TASK on r2SCAN geometries gives B-doped ZnO (P63mc, 2.78% of Zn sites substituted, 1.2×10²¹ cm⁻³) (periodic array of neutral dopants, at the undoped r2SCAN lattice, no spin-orbit coupling) (remark: the same calculation in HSE06 missed its lab check) a theoretical shift in band-gap energy when the undoped host is given as many electrons, balanced by a uniform positive background charge of -0.068 eV, an optical gap widening in a charged cell of the undoped host with as many extra electrons and a uniform positive background of 1.225 eV, an optical effective mass of the undoped host with the same number of electrons added in a jellium background of 0.458 m₀ and a bare plasma frequency ω_p of the dopant-free host with equally many electrons in jellium of 1.88 eV.
ωB97M-V//ωB97X-D3(BJ) gives gaseous WI3 (name: tungsten triiodide) (remark: not checked against measurements; a ground state's spin is unsure) an adiabatic IE of 7.84 eV.
optB88-vdW on rev-vdW-DF2 geometries predicts that an ordered monolayer of the phosphonic acid C12H24F3O3P (R-PO(OH)2 → RPO3H* + H*, R = 12,12,12-trifluorododecyl, H* on a surface anion) on bare Cu₂O(111) surface (remark: this kind of calculation missed its lab check; a non-stoichiometric surface may be more stable; at one density or more, includes a rearrangement of the surface; at one density or more, a proton has passed between the heads, so the equation gives their average form) has a surface density that minimises the energy per molecule, of the two values 2.15 and 3.23 of 3.23 molecules/nm².
ωB97M-V//ωB97X-D3(BJ) gives gaseous In(OAc)2 (name: bis(acetato)indium) (remark: not checked against measurements) a VIE of 8.17 eV, an adiabatic IE of 6.88 eV, an electron affinity at the fixed neutral geometry of 1.78 eV, an EA_ad of 2.61 eV and a negative-ion vertical detachment energy of 3.41 eV.
r2SCAN+rVV10 gives the reaction Ge2H6 → GeH3* + GeH3* (opening one of the surface's Si-O bonds) on dried amorphous SiO2, with strained, exposed Si and 1.4 free OH per nm² (1.45 nm² cell) (remark: one patch of a glass that a learned potential made; the slab has a lower form) a length of the Ge-O bond created by the reaction, measured in the product of 1.83 Å and a length of the Ge-Si bond created by the reaction, measured in the product of 2.36 Å.
PBE0-D3(BJ)//ωB97X-D3(BJ) gives the gas-phase electron-impact dissociative ionization e + CoCl(CO)₂ → CoCl(CO)⁺ + CO + 2e (remark: not checked against measurements) a thermochemical threshold at 0 K of 9.85 eV.
r²SCAN predicts that an O atom (bonded to 2 In, 1 Ga and 1 Zn; 2.73 Å from the defect) at an O vacancy (charge 0; the missing O was bonded to 1 In, 2 Ga and 1 Zn; nearest metals Ga at 1.5 Å, Ga at 1.7 Å, Zn at 2.2 Å, In at 2.4 Å and Ga at 3.5 Å) in amorphous InGaZnO₄ (remark: such values missed their lab check; a learned potential made the glass) has a NQCC C_Q for ¹⁷O of -1.85 MHz and a quadrupolar asymmetry of 0.54.
optB88-vdW//rev-vdW-DF2 gives the dissociation of adsorbed SiH₂CH₃ into adsorbed SiHCH₃ and adsorbed H on the Ru/Si-terminated (110) surface of CsCl-type RuSi (remark: not checked against measurements) an energy of reaction with all species adsorbed separately of 0.32 eV.
r2SCAN + T-matrix and Boltzmann transport predicts that fluorine in an interstitial position in c-BAs (charge -1, no free-carrier scattering, 1e20 defects/cm³) (remark: this method missed its lab check on dopants that give free carriers) has a lattice thermal conductivity reduction at room temperature of 80 % and an increase in thermal resistivity at room temperature of 2.8 m K/kW.
HSE predicts that Sc/P co-substituted Pca2₁ Hf₀.₅Zr₀.₅O₂ (Sc on 3.12% of cation sites, P on 3.12% of cation sites) (stress-free, one quasi-random Hf15Zr15ScPO64 cell, single domain, axis 1 the long one and 3 along the polarization as counted from fluorite) (remark: not checked against measurements) has a stiffness tensor element c11 of 319 GPa, a stiffness tensor element c22 of 375 GPa, a stiffness tensor element c33 of 374 GPa, a stiffness tensor element c23 of 130 GPa, a stiffness tensor element c13 of 97 GPa and a stiffness tensor element c12 of 122 GPa.
HSE06 (partly with r2SCAN force constants) + T-matrix and Boltzmann transport predicts that zinc in an interstitial position in beta-Si₃N₄ [P6₃/m] (charge +2, no free-carrier scattering, 1e20 defects/cm³, averaged over directions) (remark: the same calculation in r2SCAN missed its lab check on dopants that give free carriers; the defect's scattering is probably a little low; this method makes the pure crystal's conductivity far too high; a defect's relative effect may be much too large; rough, as an atom is too loosely held to be harmonic) has a lattice thermal conductivity reduction at room temperature of 37 %.
HSE06//r2SCAN+rVV10 predicts that the reaction OH(surface) + 1/2 F2(g) → F(surface) + 1/2 O2(g) + 1/2 H2(g) on OH/H-terminated Si(100)-(2×1), one OH and one H per dimer with the OH all on one side of the row, with 1.7 OH per nm² replaced by F (1.18 nm² cell) (remark: r2SCAN+rVV10 missed its lab check on metals) has a mean ΔE_rxn from zero up to this coverage of -0.66 eV.